| Formula | Case | Method | Remark | Result |
|---|---|---|---|---|
| polar o-phase (Pca21) HfO2 (011) film with 8 layers of metal ions and vacuum on both sides | polar axis c, in-plane lattice relaxed, with areas as cut, with 1 × (OH⁻ added on the positive face and H⁺ added on the negative face) per 37 Å² cell | HSE06 on r2SCAN+rVV10 geometries | not checked against measurements | surface energy σ (mean of both faces, relative to the crystal and free H2O at 0 K) 1.1 J m-2; energy with respect to the bulk monoclinic (P21/c) phase and isolated H2O at 0 K 390.2 meV per cation; parent bulk phase energy with the monoclinic (P21/c) bulk set to zero 72.4 meV per cation |
| polar o-phase (Pca21) ZrO2 (101) film with 8 layers of metal ions and vacuum on both sides | in-plane lattice biaxially strained by +1.5%, c is the polar axis, negative face decorated with H⁺ and positive face with OH⁻, each at 1 per 38 Å² | r2SCAN+rVV10 | not checked against measurements | surface energy σ (mean of both faces, relative to the equally strained crystal and free H2O at 0 K) 1.4 J m-2; energy relative to the bulk monoclinic (P21/c) phase without strain and free H2O at 0 K 475.7 meV per cation; E_bulk(parent crystal, same strain) − E_bulk(monoclinic P21/c, unstrained) 51.6 meV per cation; formation energy per pair of surface charges from the clean film and H2O (negative when energetically favoured) -3.123 eV |
| polar o-phase (Pca21) Hf0.5Zr0.5O2 (101) film with 8 layers of metal ions and vacuum on both sides | polar along c, Hf and Zr ordered in alternate layers, positive face with 4 adsorbed H2O minus 1 H⁺, negative face with 4 adsorbed H2O plus 1 H⁺, all per 37 Å² | r2SCAN on r2SCAN+rVV10 geometries | not checked against measurements | surface energy σ (mean of both faces, relative to the crystal and free H2O at 0 K) -0.5 J m-2; energy with respect to the bulk monoclinic (P21/c) phase and isolated H2O at 0 K -85.1 meV per cation; parent bulk phase energy with the monoclinic (P21/c) bulk set to zero 54.6 meV per cation; ΔE_ads per cell for H2O on the clean film (negative for exothermic adsorption) -11.199 eV |